Compound & Space group & Case & Functional & Remark & Formation energy [eV per atom] \\
\hline
AuInSn & P4/nmm, no. 129 & - & vdW-DF-C09 & - & -0.09 \\
VMoC & P31m, no. 157 & - & SCAN & doubtful: it includes the strain energy of another functional's geometry & -0.37 \\
Ba3GaO4F & I4/mcm & - & DFT-PBEsol & - & -2.77 \\
Sn$_3$PbGe$_4$Si$_4$ & P1, no. 1 & - & MACE-MPA-0 (machine-learned potential) & - & 0.11 \\
Cd$_3$HgS$_2$Te$_2$ & P3m1, no. 156 & - & optB88-vdW & doubtful: it includes the strain energy of another functional's geometry & -0.42 \\
VMo & Pm-3m & 1 + 1 superlattice & PET-OMAD-S (machine-learned potential) & - & -0.13 \\
PtSiGe & Pmn2$_1$, no. 31 & - & OFR2 & - & -0.39 \\
Rb$_2$CaMgF$_6$ & Fm-3m, no. 225 & - & MS2 & doubtful: it includes the strain energy of another functional's geometry & -3.31 \\